First-principles data

As measured, unstrained InN (wurtzite, P63mc) has a = 3.545, c = 5.703 Å (298 K) and a density of 6810 kg/m³, or 6.81 g/cm³ (300 K). DFT-r2SCAN gives w-InN (-0.75% uniaxial strain along [1-100]) an a of 3.534 Å, a lattice parameter c of 5.738 Å, a ρ of 6.859 g/cc, an avg. NN distance rNN of 2.160 Å, a smallest first-neighbour distance of nitrogen of 2.160 Å and a d_max from N to its first coordination shell of 2.172 Å.